Computed values

monoclinic tungsten diarsenide (WAs2) (C2/m), ε_biax = -1.2% in the (010) plane by DFT (PBEsol) -> volume per atom 16.4 Å³/atom
hexagonal SnTi (P63/mmc) by HISS -> volume per atom 21.9 Å³/atom
rhombohedral CuNi3 (R-3m) by MACE-MPA-0 (machine-learned potential) -> volume per atom 11.2 Å³/atom
orthorhombic IrRu2W (Ama2) by MACE-MPA-0 (machine-learned potential) -> volume per atom 14.6 Å³/atom
NiPt3Co4 (C222) by optPBE-vdW -> volume per atom 13.0 Å³/atom
BaRh2Sn (R-3m), +0.75% uniaxial strain along [0001] by HSE06 hybrid DFT -> volume per atom 24.8 Å³/atom
tetragonal Cu4Sb (I4/m) by SOGGA -> volume per atom 13.4 Å³/atom
tetragonal ordered BeSe0.5Te0.5 (P-4m2) by DFT-LDA -> volume per atom 18.9 Å³/atom
ecandrewsite (zinc metatitanate) by r²SCAN+rVV10 -> volume per atom 10.2 Å³/atom
orthorhombic CoZnZr (Cmcm) by MACE-MPA-0 (machine-learned potential) -> volume per atom 15.5 Å³/atom
orthorhombic AlBa2O5Tl (Imma) by r2SCAN meta-GGA -> volume per atom 16.1 Å³/atom
rhombohedral AlGeTe (R-3m) by r²SCAN+D3(BJ) -> volume per atom 28.0 Å³/atom